Simulation summary

* trigonal W2MoReS8 (tungsten molybdenum rhenium sulfide) [P3m1], (0001) plane strained biaxially by -2.4%: PBE+D3(BJ) relative change in the (0001) interplanar spacing 1.414 %
* trigonal Mg6S4TeSe [P3], (0001) plane strained biaxially by -3.6%: DFT-PBEsol relative change in the (0001) interplanar spacing 3.602 %
* hexagonal Zr3Si3N8 [P-6], (0001) plane strained biaxially by +0.8%: DFT-PBE relative change in the (0001) interplanar spacing -0.447 %
* Li2NbOsO6 [R3], -2.4% biaxial strain in the (0001) plane: DFT-PBE relative change in the (0001) interplanar spacing 1.954 %
* rhombohedral TaNbW5Mo intermetallic [R3m], (0001) plane strained biaxially by +0.8%: DFT-r2SCAN relative change in the (0001) interplanar spacing -0.702 %
* rhombohedral Co3InPbS2 (cobalt indium lead sulfide) [R-3m], (0001) plane strained biaxially by -3%: DFT-PBEsol relative change in the (0001) interplanar spacing 1.837 %
* InGaZnO4 [R3m], -0.75% biaxial strain in the (0001) plane: DFT-PBE relative change in the (0001) interplanar spacing 0.702 %
* NbMoN2 [P63/mmc], -1.5% biaxial strain in the (0001) plane: DFT-PBE relative change in the (0001) interplanar spacing 0.674 %
* Ge2Y2Te5 [P-3m1], +0.75% biaxial strain in the (0001) plane: rVV10 relative change in the (0001) interplanar spacing -0.565 %
* trigonal HfSnS4 (hafnium tin sulfide) [P-3m1], (0001) plane strained biaxially by +0.8%: PBE+D3(BJ) relative change in the (0001) interplanar spacing -0.450 %
* rhombohedral Nb3V3Sn2 intermetallic [R32], (0001) plane strained biaxially by +1.6%: DFT (LDA) relative change in the (0001) interplanar spacing -1.893 %
* trigonal WMoS4 (tungsten molybdenum sulfide) [P-3m1], (0001) plane strained biaxially by -2%: PBE+D3(BJ) relative change in the (0001) interplanar spacing 0.679 %
* hexagonal CSi5 [P-6m2], (0001) plane strained biaxially by +1%: DFT-r2SCAN relative change in the (0001) interplanar spacing -0.299 %
* kalsilite (KAlSiO4) [P63], (0001) plane strained biaxially by +2%: DFT-PBEsol relative change in the (0001) interplanar spacing -0.572 %
* rhombohedral Sb2Se2Te [R-3m], (0001) plane strained biaxially by +1%: PBE+D3(BJ) relative change in the (0001) interplanar spacing -1.109 %
* TaN [P-62m], +3% biaxial strain in the (0001) plane: DFT-PBEsol relative change in the (0001) interplanar spacing -1.248 %
* Ti3Ta3C4Si2 [P3m1], -0.8% biaxial strain in the (0001) plane: DFT-PBE relative change in the (0001) interplanar spacing 0.794 %
* trigonal In3P2As [P3m1], (0001) plane strained biaxially by -1.5%: DFT (LDA) relative change in the (0001) interplanar spacing 0.958 %
* rhombohedral IrNi3Si8 (iridium nickel silicide) [R-3m], (0001) plane strained biaxially by -2.4%: DFT-PBE relative change in the (0001) interplanar spacing 2.376 %
* alpha-molybdenum diboride, (0001) plane strained biaxially by -2%: DFT-PBEsol relative change in the (0001) interplanar spacing 2.075 %
* trigonal In2Ga5AlN8 (indium gallium aluminum nitride) [P3m1], (0001) plane strained biaxially by +0.8%: DFT-PBE relative change in the (0001) interplanar spacing -0.408 %
* rhombohedral Y2O3 (yttrium(III) oxide) [R-3c], (0001) plane strained biaxially by -1.5%: DFT-PBE relative change in the (0001) interplanar spacing 1.554 %
* trigonal Al4TeSeS2 [P3m1], (0001) plane strained biaxially by +1.5%: PBE+D3(BJ) relative change in the (0001) interplanar spacing -0.911 %
* InGaP2 [P3m1], +2.4% biaxial strain in the (0001) plane: DFT-PBEsol relative change in the (0001) interplanar spacing -1.074 %